O-site Cl dopant in amorphous InGaZnO (In/Ga/Zn = 1/1/2)
functional: HSE
remark: a learned potential made the glass; not checked against measurements; the sites that gave a value needn't be typical
standard deviation across sites of the reaction energy ΔE for V_O (q = 0) + ½Cl₂ → filled vacancy (q = +1) at E_F = E_CBM: 0.33 eV